With PET-MAD-S 1.6 (machine-learned potential), we obtain for Ti3Nb2N5 [R-3m] (-3.6% biaxial strain in the (10-10) plane) an energy relative to the unstrained cell of 33.61 meV/atom and a mean in-plane stress, positive in tension of -15.47 GPa.
With GFN1-xTB (tight binding), we obtain for GaN (ε_biax = -1.5% in the (0001) plane) an energy relative to the unstrained cell of 4.046 meV/atom and a mean in-plane stress, positive in tension of -3.384 GPa.
Calculations on PtS₂ [No. 164] (uniaxial strain ∥ [11̄00]: -1.6%) with DFT-LDA yield an energy relative to the unstrained cell of 2.378 meV/atom and a uniaxial stress, positive in tension of -2.759 GPa.
With PBE+D3(BJ), we obtain for GaAl₂N₃ [No. 156] (ε_biax = +2% in the (0001) plane) an energy relative to the unstrained cell of 11.71 meV/atom and a mean in-plane stress, positive in tension of 8.708 GPa.
With PET-OMAD-S (machine-learned potential), we obtain for ordered Ge₀.₇₅Si₀.₂₅ [No. 160] (ε_biax = -2% in the (101̄0) plane) an energy relative to the unstrained cell of 8.169 meV/atom and a mean in-plane stress, positive in tension of -3.034 GPa.
With DFT-LDA, we obtain for ordered Sn₀.₂₅Si₀.₇₅ [No. 156] (uniaxial strain ∥ [11̄00]: +1.2%) an energy relative to the unstrained cell of 1.227 meV/atom and a uniaxial stress, positive in tension of 1.550 GPa.
With MACE-MPA-0 (machine-learned potential), we obtain for Fe₃PtNi₄ [No. 166] ((0001)-plane biaxial strain: +2.25%, cell clamped out of plane) an energy relative to the unstrained cell of 15.27 meV/atom and a mean in-plane stress, positive in tension of 8.481 GPa.
With PET-OMat-S (machine-learned potential), we obtain for KLaSn₂O₆ [No. 123] (ε_biax = +1.6% in the (001) plane) an energy relative to the unstrained cell of 5.996 meV/atom and a mean in-plane stress, positive in tension of 4.207 GPa.
With Stillinger-Weber (force field), we obtain for Cd₂HgTe₃ [No. 156] ([11̄00]–[112̄0] shear strain: +0.75%) an energy relative to the unstrained cell of 0.115 meV/atom and a shear stress of 0.135 GPa.
With PET-OMat-S (machine-learned potential), we obtain for RuFe₆ [No. 12] (uniaxial strain ∥ [010]: -1.5%) an energy relative to the unstrained cell of 1.684 meV/atom and a uniaxial stress, positive in tension of -2.941 GPa.
Calculations on ordered Mg₀.₅Zn₀.₅O [No. 166] (ε_biax = +1% in the (0001) plane) with rigid-ion Morse (force field) yield an energy relative to the unstrained cell of 2.076 meV/atom and a mean in-plane stress, positive in tension of 3.532 GPa.
With MACE-MPA-0 (machine-learned potential), we obtain for KScO₂ [No. 166] (ε_biax = +0.8% in the (0001) plane) an energy relative to the unstrained cell of 1.565 meV/atom and a mean in-plane stress, positive in tension of 2.186 GPa.
Calculations on Au5Sb [R32] (-1.6% biaxial strain in the (0001) plane) with GGA-PBEsol (remark: doubtful) yield an energy relative to the unstrained cell of 3.082 meV/atom.
With SevenNet-l3i5 (machine-learned potential), we obtain for a sheet of WSeTe (+2.4% biaxial strain in its plane) an energy relative to the unstrained cell of 13.98 meV/atom and a mean in-plane stress, positive in tension of 2.633 N/m.
Calculations on ordered NbW₀.₅Mo₀.₅S₄ [No. 187] (uniaxial strain ∥ [112̄0]: -0.5%) with rev-vdW-DF2 yield an energy relative to the unstrained cell of 0.318 meV/atom and a uniaxial stress, positive in tension of -0.917 GPa.
With PET-OMat-S (machine-learned potential), we obtain for Ga3AlO6 [Cm] (+3% biaxial strain in the (001) plane, other dimensions held) an energy relative to the unstrained cell of 21.94 meV/atom and a mean in-plane stress, positive in tension of 10.46 GPa.
Calculations on SrHfO₃ [No. 74] (ε_biax = -1.5% in the (001) plane) with WC yield an energy relative to the unstrained cell of 5.964 meV/atom and a mean in-plane stress, positive in tension of -4.772 GPa.
Calculations on ordered MoTe₀.₇₅S₁.₂₅ [No. 8] ((100)-plane biaxial strain: -1.5%, cell clamped out of plane) with PET-OMat-S+D3(BJ) (machine-learned potential) yield an energy relative to the unstrained cell of 6.369 meV/atom and a mean in-plane stress, positive in tension of -3.547 GPa.
Calculations on CoCuAl₂ [No. 67] (ε_biax = +3% in the (001) plane) with EAM (force field) (remark: doubtful: it relaxed to a cell whose proportions differ from the given one's by over 8%) yield an energy relative to the unstrained cell of 12.98 meV/atom and a mean in-plane stress, positive in tension of 4.959 GPa.
With GGA-PBEsol, we obtain for MnNiF4 [Cmmm] (-2.4% uniaxial strain along [100], other dimensions held) (remark: doubtful) an energy relative to the unstrained cell of 5.002 meV/atom.
With PET-OMAD-S (machine-learned potential), we obtain for ordered Ta₀.₅Nb₂.₅CN₂ [No. 12] (ε_biax = -1.6% in the (010) plane) an energy relative to the unstrained cell of 8.495 meV/atom and a mean in-plane stress, positive in tension of -8.055 GPa.
Calculations on Si5CGe4 [Imm2] (+1% biaxial strain in the (001) plane) with MACE-MPA-0 (machine-learned potential) yield an energy relative to the unstrained cell of 1.107 meV/atom and a mean in-plane stress, positive in tension of 0.921 GPa.
Calculations on ordered Cd₀.₇₅Zn₀.₂₅S [No. 6] (ε_biax = +0.5% in the (001) plane) with PET-MAD-S 1.6 (machine-learned potential) yield an energy relative to the unstrained cell of 0.388 meV/atom and a mean in-plane stress, positive in tension of 0.519 GPa.
With GGA-PBE, we obtain for a 2D sheet of PtSe₂ (under an in-plane biaxial strain of +2.4%) an energy relative to the unstrained cell of 12.85 meV/atom and a mean in-plane stress, positive in tension of 2.051 N/m.